Simulation summary

We ran DFT (PBEsol) on ThP$_{2}$C (space group R$\bar{3}$m) (at the lattice parameters of ThB$_{2}$C) and found that its DOS within ~0.4 eV of E$_{F}$ is 0.376 states/eV per atom. We ran HSE06@PBE on InAl$_{2}$Sb$_{3}$ (space group P3m1) (+0.5% uniaxial strain parallel to [0001]) and found that its computed minimum vertical band gap is 1.334 eV. We ran GW (G₀W₀@PBE) on Ga3AlP3As (space group Cm) and found that its computed bandgap energy is 2.00 eV. We ran GLLB-SC on strontium magnesium tetrafluoride (space group R$\bar{3}$m) and found that its electron band mass is 0.57 m_e. We ran PW91 on molybdenum and found that its DOS within ~0.2 eV of E$_{F}$ is 0.614 states/eV per atom and its average Fermi velocity is 8.237 10⁵ m/s. We ran DFT (PBE) on CoAuSi$_{2}$ (space group Pmn2$_{1}$) and found that its crystal density is 9.056 g/cm^3, its average nearest-neighbour interatomic distance is 2.355 Å, its length of lattice vector a is 3.518 Å, its b is 5.484 Å, its lattice parameter c is 5.931 Å and its average distance from the Au site to its 10 nearest neighbors is 2.654 Å. We ran DFT (PBEsol) on LaAs$_{3}$O$_{8}$ (space group Cm) and found that its mean atomic volume is 12.6 Å3/atom. We ran DFT (PBE) on Sc$_{2}$InAlN$_{4}$ (space group P2/m) (biaxially strained by -1% in the (010) plane) and found that its energy relative to the unstrained structure is 3.330 meV atom⁻¹ and its direction-averaged in-plane stress σ$_{ip}$ (positive for tension) is -4.602 GPa.